Relaxed structures from a DFT study of H on O's site in a stack of amorphous HfO2 between TiN(001) electrodes

They can include metastable forms and reference structures, such as a clean host or a free molecule. Learned potentials proposed many of the starting structures, and made any amorphous part.

A periodic cell (HHf53N65O105Ti65), relaxed in r2SCAN:
289
Lattice="10.79 0 0 0 10.79 0 -0.3902 -0.1193 27.2244" pbc="T T T"
Ti 2.406 0.714 0.047
Ti 5.702 5.719 0.03
N 7.778 6.147 0.048
N 1.152 6.936 0.032
N 9.43 8.643 -0.003
N 0.327 0.31 0.061
N 4.483 1.156 0.05
Ti 6.542 1.672 0.07
N 8.631 1.987 0.063
Ti 10.694 2.307 0.092
Ti 8.165 4.065 0.065
Ti 1.624 4.922 0.055
Ti 9.855 6.553 0.085
Ti 3.245 7.338 0.052
Ti 7.322 8.136 0.065
Ti 0.754 9.036 0.101
Ti 4.875 9.879 0.076
Ti 9.077 10.768 0.113
N 2.404 0.735 2.133
Ti 4.482 1.15 2.127
N 6.548 1.576 2.139
Ti 8.625 1.985 2.146
N 10.705 2.392 2.131
Ti 2.003 2.799 2.101
N 4.061 3.229 2.09
Ti 6.127 3.635 2.095
N 8.204 4.061 2.135
Ti 10.295 4.475 2.09
N 1.577 4.876 2.111
Ti 3.63 5.304 2.087
N 5.714 5.717 2.094
Ti 7.786 6.14 2.136
N 9.866 6.545 2.143
Ti 1.155 6.944 2.144
N 3.233 7.371 2.113
Ti 5.317 7.795 2.131
N 7.375 8.212 2.124
Ti 9.447 8.614 2.081
Ti 2.821 9.449 2.057
N 4.886 9.869 2.139
Ti 6.949 10.304 2.073
Ti 0.326 0.33 2.163
N 0.743 9.034 2.156
N 9.042 10.706 2.155
Ti 10.696 2.394 4.229
N 1.986 2.811 4.226
Ti 4.058 3.234 4.213
N 6.13 3.642 4.218
Ti 8.208 4.056 4.228
N 10.29 4.473 4.226
Ti 1.583 4.883 4.209
N 3.643 5.3 4.226
Ti 5.709 5.718 4.22
N 7.798 6.135 4.239
N 1.157 6.963 4.23
Ti 3.228 7.389 4.224
N 5.31 7.794 4.219
Ti 7.391 8.224 4.243
N 9.458 8.625 4.249
Ti 0.741 9.049 4.246
N 2.819 9.456 4.239
Ti 4.891 9.865 4.245
N 6.965 10.284 4.242
N 0.327 0.324 4.271
Ti 2.405 0.727 4.263
N 4.474 1.156 4.251
Ti 6.555 1.558 4.256
N 8.626 1.981 4.263
Ti 9.873 6.554 4.256
Ti 9.039 10.693 4.281
Ti 1.967 2.811 6.347
N 4.055 3.226 6.33
Ti 6.143 3.63 6.335
N 8.214 4.052 6.314
Ti 10.297 4.474 6.343
N 5.725 5.715 6.305
Ti 1.142 6.968 6.311
N 3.236 7.38 6.314
Ti 5.33 7.802 6.306
N 7.398 8.211 6.341
Ti 0.321 0.339 6.383
N 2.39 0.758 6.364
Ti 4.465 1.179 6.395
N 6.552 1.562 6.355
Ti 8.617 1.987 6.393
N 10.693 2.401 6.383
N 1.572 4.89 6.365
Ti 3.66 5.278 6.38
Ti 7.802 6.122 6.363
N 9.879 6.544 6.356
Ti 9.48 8.619 6.398
N 0.74 9.048 6.352
Ti 2.808 9.474 6.418
N 4.894 9.875 6.352
Ti 6.969 10.275 6.396
N 9.04 10.697 6.394
Ti 3.244 7.354 8.288
Ti 2.34 0.792 8.422
Ti 6.549 1.547 8.411
Ti 4.056 3.303 8.403
N 6.135 3.637 8.401
Ti 8.214 4.007 8.352
N 10.29 4.475 8.445
Ti 5.723 5.739 8.36
Ti 9.97 6.517 8.423
N 1.175 6.982 8.42
N 5.319 7.795 8.415
Ti 7.388 8.222 8.392
Ti 0.728 9.015 8.402
Ti 4.947 9.804 8.396
N 4.448 1.18 8.549
Ti -0.089 2.464 8.508
N 1.966 2.836 8.454
Ti 1.529 4.89 8.492
N 3.646 5.343 8.532
N 7.819 6.111 8.483
N 2.837 9.429 8.542
Ti 9.03 10.703 8.471
N 0.323 0.347 8.577
N 8.576 1.983 8.607
N 9.499 8.612 8.586
N 6.966 10.243 8.58
H 8.3 4.069 10.27
O 5.763 5.726 10.442
O 10.442 2.331 10.512
O 7.63 8.115 10.489
O 0.761 9.233 10.525
O 2.446 0.585 10.634
O 6.533 1.275 10.576
O 4.069 3.353 10.601
O 1.685 5.195 10.58
Hf 7.692 6.027 10.607
O 9.834 6.471 10.605
O 4.794 10.052 10.649
Hf 4.445 1.425 10.701
Hf 3.774 5.346 10.713
Hf 2.846 9.258 10.657
O 8.998 10.683 10.688
Hf 8.396 2.151 11.066
O 3.44 7.393 11.143
Hf 0.335 0.587 11.199
Hf 9.73 8.501 11.154
Hf 6.767 9.892 11.264
Hf 0.564 5.602 12.166
O 7.347 3.255 12.384
O 5.72 8.475 12.538
O 8.335 9.037 12.628
O 9.563 1.57 12.741
O 7.706 6.168 12.675
O 1.282 1.376 12.805
O 4.164 1.653 12.775
O 4.221 5.424 12.809
O 10.509 7.43 12.757
O 2.629 9.283 12.827
O -0.111 9.942 12.774
O 6.94 0.276 12.955
O 10.022 4.345 12.958
O 1.894 4.008 13.062
Hf 3.977 7.496 13.264
O 1.874 6.61 13.524
Hf 2.797 0.445 13.747
Hf 3.8 3.611 13.697
Hf 7.834 4.484 13.782
Hf 7.203 7.799 13.819
Hf 8.962 10.691 13.789
Hf 0.399 2.873 13.957
Hf 0.826 8.484 14.122
O 5.483 7.178 14.675
O 4.42 10.265 14.732
Hf 6.095 0.693 14.803
O 2.447 2.203 14.842
O 6.267 4.684 14.984
O 7.398 9.436 15.018
O 8.023 1.271 15.09
O 5.011 2.336 15.137
O 2.937 7.889 15.175
O 1.752 10.156 15.174
O 8.959 3.879 15.343
O 9.957 9.564 15.265
O 0.588 4.617 15.429
O 8.162 6.552 15.364
O -0.106 1.532 15.456
O 3.454 4.533 15.486
Hf 2.041 5.984 15.603
O 0.283 7.153 15.783
Hf 6.194 6.149 16.345
Hf 9.745 5.508 16.397
Hf 3.743 9.388 16.452
Hf 9.014 2.295 16.622
Hf 3.548 2.604 16.609
Hf 0.393 10.626 16.634
O 6.232 -0.041 16.75
Hf 8.023 9.584 16.963
O 3.288 0.658 17.073
O 4.792 7.735 17.112
O 9.308 0.411 17.345
O 7.362 2.41 17.675
O 10.191 3.63 17.682
O 7.666 5.25 17.678
O 2.091 6.363 17.678
O 1.966 9.283 17.706
O 5.009 5.159 17.78
O 7.257 7.858 17.864
O 4.942 2.492 18.043
O 2.367 3.586 17.983
O 10.116 9.103 17.98
O 1.009 1.085 18.111
O 10.046 6.405 18.265
Hf 0.788 7.738 18.528
O 4.486 9.861 18.474
Hf 5.959 0.811 18.687
Hf 6.393 3.842 18.688
Hf 3.287 5.219 18.945
O 7.587 10.406 18.86
Hf 5.382 8.077 19.045
Hf 2.674 0.099 19.051
Hf 0.677 2.875 19.108
Hf 8.308 6.505 19.405
Hf 9.524 10.376 19.619
O 9.735 1.593 19.773
O 3.792 7.034 19.926
O 6.826 2.109 20.082
O 6.373 6.607 20.083
O 0.711 10.033 20.099
O 4.434 0.992 20.186
O 4.695 4.212 20.222
O 7.635 4.531 20.221
O 8.65 8.464 20.195
O 1.955 1.631 20.409
O 2.067 4.361 20.399
O 1.144 7.085 20.39
O 10.347 3.812 20.545
O 5.957 9.333 20.598
O 3.056 9.636 20.754
Hf 8.539 2.799 20.864
O 9.364 6.24 21.195
Hf 3.43 2.845 21.489
Hf 0.443 5.351 21.508
Hf 5.74 5.365 21.685
Hf 1.511 -0.021 21.836
Hf 2.784 7.636 21.767
Hf 7.652 9.055 21.845
Hf 4.719 10.432 21.805
O 9.068 10.612 21.779
O 3.296 0.955 22.546
O 6.654 7.233 22.639
O 4.971 3.503 22.694
O 4.161 6.167 22.659
O 8.42 2.361 22.772
O 1.712 6.235 22.828
O 4.275 8.662 22.772
O 2.214 3.544 22.947
O 1.714 9.113 22.919
O 6.44 10.375 22.949
O 0.542 1.206 23.044
O 7.092 4.772 23.002
O 10.076 4.797 23.115
Hf 8.547 6.193 23.067
O 8.994 8.201 23.103
Hf 9.441 0.995 23.6
Hf 2.955 5.237 24.309
Hf 5.172 7.559 24.305
Hf 5.937 3.595 24.607
Hf 1.726 2.39 24.676
O 5.127 5.559 24.982
O 3.086 7.26 24.984
Hf 2.325 9.279 24.976
O 8.566 10.519 24.952
O 6.116 1.617 25.067
O 10.352 2.303 25.056
O 3.613 3.311 25.093
Hf 9.845 4.319 25.112
O 9.257 6.389 25.053
O 6.942 8.282 25.114
Hf 9.21 8.473 25.121
O 4.546 9.544 25.121
Hf 6.398 10.449 25.068
O 2.131 0.508 25.162
O 7.861 3.896 25.238
O 1.195 4.565 25.151
O 0.339 8.938 25.213
N 1.609 2.642 27.067
N 5.731 3.563 27.061
N 2.435 9.3 27.136
Ti 3.683 3.097 27.212
N 9.905 4.338 27.211
N 3.245 5.187 27.171
N 4.922 7.66 27.195
N 6.569 10.214 27.179

A periodic cell (HHf53N65O105Ti65), relaxed in r2SCAN:
289
Lattice="10.79 0 0 0 10.79 0 -0.3902 -0.1193 27.2244" pbc="T T T"
Ti 5.708 5.711 0.032
N 1.159 6.931 0.034
N 9.438 8.635 0
N 0.331 0.302 0.062
Ti 2.412 0.708 0.052
N 4.49 1.151 0.055
Ti 6.547 1.664 0.073
N 8.635 1.98 0.068
Ti 10.699 2.303 0.092
Ti 8.171 4.059 0.067
Ti 1.631 4.912 0.057
N 7.782 6.138 0.057
Ti 9.861 6.544 0.09
Ti 3.249 7.33 0.056
Ti 7.329 8.131 0.072
Ti 0.758 9.028 0.103
Ti 4.88 9.871 0.079
Ti 9.083 10.763 0.119
N 2.412 0.727 2.134
Ti 4.489 1.145 2.13
N 6.553 1.569 2.147
N 10.712 2.384 2.133
Ti 2.011 2.793 2.097
N 4.068 3.221 2.097
Ti 6.132 3.625 2.1
N 8.211 4.052 2.136
Ti 10.3 4.465 2.088
N 1.583 4.868 2.114
Ti 3.638 5.295 2.094
N 5.721 5.708 2.102
Ti 7.792 6.129 2.147
N 9.871 6.537 2.146
Ti 1.162 6.934 2.145
N 3.241 7.361 2.116
Ti 5.325 7.786 2.134
N 7.38 8.205 2.131
Ti 9.451 8.607 2.085
Ti 2.831 9.44 2.06
N 4.893 9.86 2.145
Ti 6.952 10.299 2.072
Ti 0.332 0.323 2.164
Ti 8.629 1.978 2.152
N 0.75 9.026 2.156
N 9.046 10.699 2.157
Ti 10.713 2.387 4.232
N 1.994 2.801 4.221
Ti 4.058 3.227 4.231
N 6.139 3.634 4.248
Ti 8.221 4.048 4.237
N 10.298 4.465 4.221
Ti 1.584 4.872 4.213
N 3.651 5.293 4.23
Ti 5.72 5.715 4.239
N 7.806 6.128 4.248
N 1.163 6.955 4.231
Ti 3.238 7.379 4.224
N 5.317 7.787 4.222
Ti 7.396 8.216 4.245
Ti 0.746 9.04 4.245
N 2.824 9.445 4.241
N 6.973 10.272 4.248
N 0.333 0.311 4.27
Ti 2.416 0.719 4.26
N 4.481 1.146 4.254
Ti 6.557 1.544 4.273
N 8.633 1.97 4.266
Ti 9.877 6.544 4.258
N 9.465 8.616 4.254
Ti 4.903 9.85 4.254
Ti 9.042 10.682 4.279
Ti 1.981 2.794 6.338
N 4.064 3.219 6.335
N 8.228 4.043 6.319
Ti 10.312 4.473 6.329
N 5.736 5.709 6.326
Ti 1.151 6.973 6.309
N 3.243 7.373 6.314
Ti 5.333 7.791 6.308
Ti 0.323 0.31 6.375
N 2.398 0.746 6.357
Ti 4.478 1.172 6.398
N 6.561 1.553 6.356
Ti 8.625 1.969 6.382
N -0.084 2.386 6.372
Ti 6.161 3.625 6.35
N 1.583 4.882 6.361
Ti 3.666 5.273 6.377
Ti 7.812 6.105 6.359
N 9.886 6.534 6.36
N 7.408 8.197 6.367
Ti 9.494 8.603 6.401
N 0.744 9.036 6.351
Ti 2.799 9.464 6.415
N 4.901 9.865 6.356
Ti 6.984 10.277 6.41
N 9.048 10.681 6.396
Ti 8.357 4.019 8.339
Ti 3.238 7.353 8.287
Ti 2.353 0.758 8.416
Ti 6.557 1.432 8.398
Ti 3.94 3.278 8.389
Ti 5.745 5.857 8.366
Ti 9.958 6.502 8.438
N 1.181 6.975 8.421
N 5.32 7.793 8.441
Ti 0.734 9.001 8.408
Ti 4.95 9.78 8.401
N 4.453 1.174 8.547
Ti -0.031 2.443 8.49
N 1.972 2.825 8.467
N 6.113 3.598 8.458
N 10.314 4.463 8.46
Ti 1.515 4.893 8.487
N 3.667 5.343 8.523
N 7.831 6.064 8.529
Ti 7.405 8.212 8.459
N 2.837 9.42 8.543
Ti 9.046 10.682 8.486
N 0.331 0.329 8.567
N 8.581 1.985 8.601
N 9.511 8.593 8.594
N 6.979 10.221 8.626
H 6.228 3.73 9.468
O 5.796 5.689 10.42
O 10.494 2.322 10.489
O 7.627 8.098 10.499
O 0.751 9.213 10.53
O 2.442 0.576 10.636
O 6.541 1.335 10.585
O 4.098 3.353 10.569
O 1.712 5.192 10.573
O 9.826 6.426 10.61
O 4.798 10.058 10.645
Hf 4.445 1.415 10.702
Hf 3.791 5.352 10.705
Hf 7.758 5.693 10.709
Hf 2.837 9.258 10.664
O 9.029 10.671 10.658
Hf 8.44 2.264 10.899
O 3.447 7.394 11.14
Hf 9.674 8.468 11.125
Hf 0.33 0.563 11.193
Hf 6.788 9.895 11.243
O 7.549 3.776 11.965
Hf 0.592 5.634 12.159
O 5.703 8.507 12.544
O 8.329 9.094 12.625
O 9.506 1.679 12.741
O 7.801 6.288 12.709
O 10.528 7.463 12.729
O 1.263 1.394 12.797
O 4.147 1.683 12.768
O 4.222 5.43 12.796
O 2.619 9.295 12.825
O -0.121 9.992 12.788
O 6.909 0.307 12.963
O 10.054 4.419 12.994
O 1.894 4.024 13.062
Hf 3.964 7.508 13.265
O 1.88 6.629 13.527
Hf 2.78 0.468 13.743
Hf 3.788 3.632 13.709
Hf 8.95 -0.019 13.765
Hf 7.895 4.592 13.763
Hf 7.177 7.866 13.81
Hf 0.385 2.89 13.947
Hf 0.799 8.515 14.115
O 5.472 7.177 14.664
O 4.399 10.276 14.732
Hf 6.078 0.69 14.816
O 2.432 2.218 14.846
O 6.271 4.675 14.901
O 7.385 9.473 15.029
O 7.99 1.322 15.082
O 4.995 2.343 15.141
O 2.931 7.907 15.181
O 1.737 10.179 15.169
O 8.963 3.901 15.33
O 9.937 9.59 15.253
O -0.133 1.544 15.439
O 8.143 6.528 15.354
O 0.596 4.627 15.455
O 3.456 4.559 15.492
Hf 2.034 6.008 15.61
O 0.266 7.166 15.768
Hf 6.182 6.123 16.308
Hf 9.753 5.515 16.403
Hf 3.737 9.393 16.453
Hf 8.995 2.315 16.613
Hf 3.539 2.61 16.613
Hf 0.373 10.641 16.623
O 6.221 -0.035 16.765
Hf 8.021 9.595 16.969
O 3.285 0.666 17.077
O 4.801 7.738 17.1
O 9.292 0.434 17.334
O 7.35 2.42 17.679
O 10.178 3.642 17.684
O 7.651 5.254 17.671
O 2.079 6.384 17.686
O 1.957 9.293 17.7
O 5 5.156 17.764
O 7.263 7.869 17.871
O 2.356 3.597 17.98
O 10.104 9.121 17.974
O 0.999 1.093 18.105
O 4.932 2.498 18.05
O 10.043 6.421 18.268
Hf 0.779 7.762 18.543
O 4.476 9.859 18.478
Hf 5.953 0.818 18.694
Hf 6.384 3.851 18.692
Hf 3.28 5.227 18.942
O 7.587 10.419 18.868
Hf 2.665 0.101 19.047
Hf 5.383 8.079 19.034
Hf 0.67 2.881 19.104
Hf 8.301 6.512 19.401
Hf 9.518 10.385 19.624
O 9.732 1.598 19.78
O 3.789 7.038 19.923
O 6.822 2.116 20.088
O 6.366 6.609 20.079
O 0.71 10.024 20.09
O 4.43 0.995 20.191
O 4.691 4.219 20.219
O 7.631 4.538 20.22
O 8.651 8.467 20.196
O 1.948 1.632 20.406
O 2.064 4.366 20.398
O 1.14 7.093 20.399
O 10.344 3.819 20.544
O 5.955 9.333 20.597
O 3.053 9.637 20.755
Hf 8.535 2.807 20.867
O 9.358 6.243 21.196
Hf 3.429 2.843 21.485
Hf 0.44 5.357 21.506
Hf 5.742 5.365 21.683
Hf 1.51 -0.026 21.834
Hf 2.786 7.635 21.767
Hf 7.651 9.053 21.846
Hf 4.718 10.43 21.805
O 9.07 10.609 21.781
O 3.291 0.953 22.545
O 6.654 7.231 22.637
O 4.972 3.501 22.69
O 4.164 6.166 22.66
O 8.421 2.359 22.773
O 1.716 6.231 22.828
O 4.274 8.661 22.775
O 2.218 3.538 22.948
O 1.713 9.111 22.92
O 0.544 1.201 23.047
O 7.093 4.768 23.001
O 6.439 10.372 22.951
O 10.077 4.798 23.116
Hf 8.546 6.191 23.068
O 8.992 8.2 23.106
Hf 9.443 0.994 23.603
Hf 2.958 5.232 24.306
Hf 5.173 7.554 24.306
Hf 5.94 3.59 24.603
Hf 1.731 2.383 24.676
O 5.131 5.553 24.984
O 3.09 7.253 24.986
Hf 2.328 9.273 24.978
O 8.569 10.515 24.952
O 6.12 1.613 25.069
O 10.356 2.3 25.057
O 3.619 3.306 25.095
Hf 9.849 4.317 25.113
O 9.259 6.386 25.056
O 6.944 8.275 25.117
Hf 9.211 8.469 25.123
O 4.549 9.537 25.126
Hf 6.401 10.444 25.071
O 2.136 0.502 25.164
O 7.863 3.892 25.239
O 1.2 4.56 25.152
O 0.343 8.93 25.216
N 1.616 2.635 27.067
N 5.737 3.556 27.072
N 2.438 9.293 27.138
Ti 3.687 3.091 27.214
N 9.909 4.332 27.213
N 3.253 5.178 27.178
N 4.926 7.652 27.203
N 6.575 10.207 27.183
